Calculated properties

compound; space group; method; remark; result
triclinic Ag₂CuSbO₄; #1; r2SCAN+rVV10; the magnetic order is undecided; net magnetization 0.07 μB/atom
cubic KBaNbMoO₆; #215; DFT-r2SCAN; the magnetic order is undecided; "maximum local magnetic moment 0.82 μ_B; saturation magnetization 0.02 T; unsigned degree of spin polarisation at E_F 81 %"
monoclinic Y₄B₃; #12; DFT-r2SCAN; -; net magnetization 0.00 μB/atom
hexagonal In₂TeSe; #187; HSE06, with r2SCAN's spin-orbit correction; -; calculated band gap E_g in the photovoltaic cell 0.61 eV
rhombohedral BaCdInBi₂; #166; DFT-r2SCAN; -; net magnetization 0.00 μB/atom
orthorhombic LaRhO₃; -; G0W0@r2SCAN (with r2SCAN's spin-orbit coupling added); -; "calculated direct QP gap (G₀W₀+SOC) 1.60 eV; calculated minimum direct gap minus fundamental gap from G0W0 with spin-orbit coupling 0.00 eV"
Na9Ni7Al12O36; Amm2; DFT-r2SCAN; -; cell volume per atom 10.3 Å³ per atom
HfZn3; P63/mmc; DFT-r2SCAN; -; net magnetization 0.00 μB/atom
Mg2VO3; C2/m; r2SCAN+U; -; "density ρ 4.27 g/cc; formation energy with respect to competing phases 4 meV per atom"
trigonal Ag₃Sn₅Bi₂; #156; PET-MAD, harmonic, on a structure that the potential relaxed and DFT didn't; -; "minimum optical mode frequency at Γ from a machine-learning force field (MLFF, imaginary modes negative) 3 1/cm; highest zone-centre mode wavenumber from an ML force field neglecting LO/TO splitting 183 1/cm; minimum phonon frequency over cell-doubling q-points with a machine-learned interatomic potential (negative values denote imaginary frequencies) -19 1/cm; most negative phonon frequency (MLIP, 0 if no imaginary modes) -19 1/cm; maximum phonon frequency (machine-learning potential) 185 1/cm"
SnSe3; P1; r2SCAN+rVV10; -; "density ρ 5.41 g/cc; formation energy with respect to competing phases 18 meV per atom; cohesive energy E_c 3.21 eV per atom"
monoclinic CrRuO₄; #12; r2SCAN+U; -; "maximum local magnetic moment 2.07 μ_B; saturation magnetization 0.07 T; unsigned degree of spin polarisation at E_F 25 %"
orthorhombic Mg₂(CH₂O₂N)(BO₃); #40; DFT-r2SCAN; -; "density ρ 1.75 g/cc; formation energy with respect to competing phases 59 meV per atom; cohesive energy E_c 5.31 eV per atom"
Sr4ON2; P2/m; DFT-r2SCAN; -; "density ρ 3.97 g/cc; formation energy with respect to competing phases 9 meV per atom; cohesive energy E_c 4.13 eV per atom; DOS at E_F 0.11 per eV per atom"
Sc6Ga2B; Fm-3m; DFT-r2SCAN; -; calculated band-gap energy 0.00 eV
tetragonal Ti₄VN₄; #87; DFT-r2SCAN; -; "modulus of rigidity (G) 155 GPa; elastic modulus (E) 377 GPa"